## polar orthorhombic (Pca21) ZrO2 with Mo on 6.25% of the cation sites and compensating vacancies on 3.12% of the cation sites, stress-free, one quasi-random Zr29Mo2O64 cell, single domain, axis 1 the long one and 3 along the polarization as counted from fluorite
r²SCAN+rVV10 results
remark: not checked against measurements
33 component of the piezoelectric strain tensor d: -3.5 pm/V
31 component of the piezoelectric strain tensor d: -9.6 pm/V
32 component of the piezoelectric strain tensor d: -3.5 pm/V
15 component of the piezoelectric strain tensor d: -6.0 pm/V
24 component of the piezoelectric strain tensor d: 7.4 pm/V
clamped-film piezoelectric coefficient d33,f along c: -6.72 pm/V

## wz-Al₀.₆₇Sc₀.₃₃N:Mg,Hf with 2.08% Mg and 2.08% Hf as percentages of all cation sites, no applied stress, one SQS realization with cell contents Al₃₀Sc₁₆HfMgN₄₈, uniformly poled (one domain)
HSE06 results
remark: the same calculation in r2SCAN+rVV10 missed its lab check
33 component of the piezoelectric strain tensor d: 25.3 pm/V
31 component of the piezoelectric strain tensor d: -9.0 pm/V
15 component of the piezoelectric strain tensor d: -2.1 pm/V
clamped-film piezoelectric coefficient d33,f along c: 13.24 pm/V

## polar o-ZrO₂ with 6.25% of the cations replaced by In and 1.56% of the O sites left vacant as compensation, at zero stress, single quasirandom Zr₃₀In₂O₆₃ supercell without domain walls, tensor axes: 1 long axis, 3 along P (P = 0 in fluorite)
PBEsol results
remark: not checked against measurements
33 component of the piezoelectric strain tensor d: -1.9 pm/V
31 component of the piezoelectric strain tensor d: -2.2 pm/V
32 component of the piezoelectric strain tensor d: -2.6 pm/V
15 component of the piezoelectric strain tensor d: -2.0 pm/V
24 component of the piezoelectric strain tensor d: 9.7 pm/V
clamped-film piezoelectric coefficient d33,f along c: -3.53 pm/V

## wz-GaN:Ca,Zr with 25% Ca and 25% Zr as percentages of all cation sites, no applied stress, one SQS realization with cell contents Ga₂₄Ca₁₂Zr₁₂N₄₈, uniformly poled (one domain)
r²SCAN+rVV10 results
remark: this method missed its lab check
33 component of the piezoelectric strain tensor d: 35.8 pm/V
31 component of the piezoelectric strain tensor d: -13.1 pm/V
15 component of the piezoelectric strain tensor d: -4.3 pm/V
clamped-film piezoelectric coefficient d33,f along c: 16.05 pm/V

## polar orthorhombic (Pca21) HfO2 with Nb on 6.25% of the cation sites and N on 3.12% of the anion sites, stress-free, one quasi-random Hf30Nb2O62N2 cell, single domain, axis 1 the long one and 3 along the polarization as counted from fluorite
r2SCAN results
remark: not checked against measurements
33 component of the piezoelectric strain tensor d: -1.2 pm/V
31 component of the piezoelectric strain tensor d: -5.0 pm/V
32 component of the piezoelectric strain tensor d: -2.1 pm/V
15 component of the piezoelectric strain tensor d: -4.4 pm/V
24 component of the piezoelectric strain tensor d: 7.5 pm/V
clamped-film piezoelectric coefficient d33,f along c: -3.15 pm/V

## wurtzite Al0.67Sc0.33N with Ge on 12.5% of the cation sites and compensating vacancies on 4.17% of the cation sites, stress-free, one quasi-random Al24Sc16Ge6N48 cell, single domain
HSE06 results
remark: the same calculation in r2SCAN+rVV10 missed its lab check
33 component of the piezoelectric strain tensor d: 16.7 pm/V
31 component of the piezoelectric strain tensor d: -5.5 pm/V
15 component of the piezoelectric strain tensor d: -2.6 pm/V
clamped-film piezoelectric coefficient d33,f along c: 10.90 pm/V

## polar o-HfO₂ with 6.25% of the cations replaced by Pr and 1.56% of the O sites left vacant as compensation, at zero stress, single quasirandom Hf₃₀Pr₂O₆₃ supercell without domain walls, tensor axes: 1 long axis, 3 along P (P = 0 in fluorite)
PBEsol results
remark: not checked against measurements
33 component of the piezoelectric strain tensor d: -2.5 pm/V
31 component of the piezoelectric strain tensor d: -2.6 pm/V
32 component of the piezoelectric strain tensor d: -2.2 pm/V
15 component of the piezoelectric strain tensor d: -3.2 pm/V
24 component of the piezoelectric strain tensor d: 7.5 pm/V
clamped-film piezoelectric coefficient d33,f along c: -4.01 pm/V

## wurtzite-type ZnO with strontium substituted on 4.17% of the cation sites, no applied stress, one SQS realization with cell contents Zn₄₆Sr₂O₄₈, uniformly poled (one domain)
PBEsol results
remark: the same calculation in r2SCAN+rVV10 missed its lab check
33 component of the piezoelectric strain tensor d: 13.4 pm/V
31 component of the piezoelectric strain tensor d: -6.6 pm/V
15 component of the piezoelectric strain tensor d: -14.3 pm/V
clamped-film piezoelectric coefficient d33,f along c: 6.37 pm/V

## polar o-HfO₂ with 12.5% of the cations replaced by Pr and 3.12% of the O sites left vacant as compensation, at zero stress, single quasirandom Hf₂₈Pr₄O₆₂ supercell without domain walls, tensor axes: 1 long axis, 3 along P (P = 0 in fluorite)
HSE06 results
remark: not checked against measurements; the polar phase is strongly distorted
33 component of the piezoelectric strain tensor d: -0.7 pm/V
31 component of the piezoelectric strain tensor d: -2.0 pm/V
32 component of the piezoelectric strain tensor d: -1.0 pm/V
15 component of the piezoelectric strain tensor d: 1.2 pm/V
24 component of the piezoelectric strain tensor d: 7.8 pm/V
clamped-film piezoelectric coefficient d33,f along c: -1.45 pm/V

## Pca2₁ ZrO₂ with Sc on 3.12% and V on 3.12% of the cation sites, at zero stress, single quasirandom Zr₃₀ScVO₆₄ supercell without domain walls, tensor axes: 1 long axis, 3 along P (P = 0 in fluorite)
LDA results
remark: not checked against measurements
33 component of the piezoelectric strain tensor d: -3.1 pm/V
31 component of the piezoelectric strain tensor d: -2.6 pm/V
32 component of the piezoelectric strain tensor d: -3.3 pm/V
15 component of the piezoelectric strain tensor d: -2.7 pm/V
24 component of the piezoelectric strain tensor d: 9.4 pm/V
clamped-film piezoelectric coefficient d33,f along c: -5.06 pm/V

## polar o-HfO₂ with 12.5% of the cations replaced by La and 3.12% of the O sites left vacant as compensation, at zero stress, single quasirandom Hf₂₈La₄O₆₂ supercell without domain walls, tensor axes: 1 long axis, 3 along P (P = 0 in fluorite)
PBEsol results
remark: not checked against measurements
33 component of the piezoelectric strain tensor d: 1.2 pm/V
31 component of the piezoelectric strain tensor d: -2.6 pm/V
32 component of the piezoelectric strain tensor d: -2.7 pm/V
15 component of the piezoelectric strain tensor d: -0.9 pm/V
24 component of the piezoelectric strain tensor d: 9.9 pm/V
clamped-film piezoelectric coefficient d33,f along c: -0.62 pm/V

## polar o-Hf₀.₅Zr₀.₅O₂ with 12.5% of the cations replaced by Dy and 3.12% of the O sites left vacant as compensation, at zero stress, single quasirandom Hf₁₄Zr₁₄Dy₄O₆₂ supercell without domain walls, tensor axes: 1 long axis, 3 along P (P = 0 in fluorite)
HSE06 results
remark: not checked against measurements; functionals disagree widely
33 component of the piezoelectric strain tensor d: -0.4 pm/V
clamped-film piezoelectric coefficient d33,f along c: -1.09 pm/V

## wurtzite-type Al₀.₈₃Sc₀.₁₇N with lanthanum substituted on 12.5% of the cation sites, no applied stress, one SQS realization with cell contents Al₃₄Sc₈La₆N₄₈, uniformly poled (one domain)
PBEsol results
remark: the same calculation in r2SCAN+rVV10 missed its lab check
33 component of the piezoelectric strain tensor d: 17.8 pm/V
31 component of the piezoelectric strain tensor d: -7.3 pm/V
15 component of the piezoelectric strain tensor d: -6.9 pm/V
clamped-film piezoelectric coefficient d33,f along c: 10.12 pm/V

## polar orthorhombic (space group No. 29) Hf₀.₅Zr₀.₅O₂ co-substituted with La (6.25% of cation sites) and Si (3.12% of cation sites) plus compensating O-site vacancies (1.56% of O sites), at zero stress, single quasirandom Zr₁₅Hf₁₄La₂SiO₆₃ supercell without domain walls, tensor axes: 1 long axis, 3 along P (P = 0 in fluorite)
HSE06 results
remark: not checked against measurements
33 component of the piezoelectric strain tensor d: -1.4 pm/V
31 component of the piezoelectric strain tensor d: -3.1 pm/V
32 component of the piezoelectric strain tensor d: -2.6 pm/V
15 component of the piezoelectric strain tensor d: 0.1 pm/V
24 component of the piezoelectric strain tensor d: 9.6 pm/V
clamped-film piezoelectric coefficient d33,f along c: -3.20 pm/V

## polar o-Hf₀.₅Zr₀.₅O₂ with 12.5% of the cations replaced by B and 3.12% of the O sites left vacant as compensation, at zero stress, single quasirandom Hf₁₄Zr₁₄B₄O₆₂ supercell without domain walls, tensor axes: 1 long axis, 3 along P (P = 0 in fluorite)
LDA results
remark: not checked against measurements
33 component of the piezoelectric strain tensor d: -1.8 pm/V
31 component of the piezoelectric strain tensor d: -1.6 pm/V
32 component of the piezoelectric strain tensor d: -0.9 pm/V
15 component of the piezoelectric strain tensor d: -1.4 pm/V
24 component of the piezoelectric strain tensor d: 6.8 pm/V
clamped-film piezoelectric coefficient d33,f along c: -2.62 pm/V

## wurtzite GaN with Li on 12.5% of the cation sites and Zr on 25% of the cation sites, stress-free, one quasi-random Ga30Zr12Li6N48 cell, single domain
r2SCAN results
remark: the same calculation in r2SCAN+rVV10 missed its lab check
33 component of the piezoelectric strain tensor d: 27.0 pm/V
31 component of the piezoelectric strain tensor d: -8.9 pm/V
15 component of the piezoelectric strain tensor d: -2.7 pm/V
clamped-film piezoelectric coefficient d33,f along c: 15.96 pm/V